First-principles data

KBi2 in Fd-3m, (111) surface / r²SCAN+rVV10 / work function 2.70 eV